CdI2 on PbI2 by r²SCAN+rVV10 with HSE06 band edges (remark: this method failed a lab check: barrier for holes) => ΔEv (PbI2 relative to CdI2) -0.110 eV
GaGeTe on SnS by r²SCAN+rVV10 with HSE06 band edges (remark: this method failed a lab check: barrier for holes) => ΔEv (SnS relative to GaGeTe) 0.252 eV
2D heterostructure PbI2/BiTeCl by r²SCAN+rVV10 with HSE06 band edges (remark: this method failed a lab check: barrier for holes) => ΔEv (BiTeCl relative to PbI2) -0.417 eV
2D heterostructure ZrNI/Bi2Te2Se by r²SCAN+rVV10 with HSE06 band edges (remark: this method failed a lab check: barrier for holes) => ΔEv (Bi2Te2Se relative to ZrNI) -0.188 eV
2D heterostructure BiOBr/BiTeCl by r²SCAN+rVV10 with HSE06 band edges (remark: this method failed a lab check: barrier for holes) => ΔEv (BiTeCl relative to BiOBr) 0.716 eV
2D heterostructure W0.5Mo0.5Te2/BiOI by r²SCAN+rVV10 with HSE06 band edges (remark: unreliable, as it has next to no gap; this method failed a lab check: barrier for holes) => ΔEv (BiOI relative to W0.5Mo0.5Te2) -1.877 eV
2D heterostructure SnSb2Te4/Bi2Te2S by r²SCAN+rVV10 with HSE06 band edges (remark: unreliable, as it has next to no gap; this method failed a lab check: barrier for holes) => ΔEv (Bi2Te2S relative to SnSb2Te4) -0.522 eV
2D heterostructure PbFI/HfSe2 by r²SCAN+rVV10 with HSE06 band edges (remark: this method failed a lab check: barrier for holes) => ΔEv (HfSe2 relative to PbFI) 1.006 eV
2D heterostructure In2Se3-up/BiTeI by r²SCAN+rVV10 with HSE06 band edges (remark: this method failed a lab check: barrier for holes) => ΔEv (BiTeI relative to In2Se3-up) 0.564 eV
2D heterostructure SnS/BiTeI by r²SCAN+rVV10 with HSE06 band edges (remark: unreliable, as it has next to no gap; this method failed a lab check: barrier for holes) => ΔEv (BiTeI relative to SnS) -1.160 eV
Bi2Te2Se on WS2 by r²SCAN+rVV10 with HSE06 band edges (remark: this method failed a lab check: barrier for holes) => ΔEv (WS2 relative to Bi2Te2Se) -0.242 eV
BiOI on In2Se3-oct by r²SCAN+rVV10 with HSE06 band edges (remark: this method failed a lab check: barrier for holes) => ΔEv (In2Se3-oct relative to BiOI) -0.077 eV
2D heterostructure MgPSe3/BiTeBr by r²SCAN+rVV10 with HSE06 band edges (remark: this method failed a lab check: barrier for holes) => ΔEv (BiTeBr relative to MgPSe3) -0.324 eV
MoSi2N4 on Bi2Te2Se by r²SCAN+rVV10 with HSE06 band edges (remark: this method failed a lab check: barrier for holes) => ΔEv (Bi2Te2Se relative to MoSi2N4) 0.424 eV
2D heterostructure BiTeCl/MoS2 by r²SCAN+rVV10 with HSE06 band edges (remark: this method failed a lab check: barrier for holes) => ΔEv (MoS2 relative to BiTeCl) 0.920 eV
2D heterostructure PtSSe/BiTeCl by r²SCAN+rVV10 with HSE06 band edges (remark: this method failed a lab check: barrier for holes) => ΔEv (BiTeCl relative to PtSSe) -1.133 eV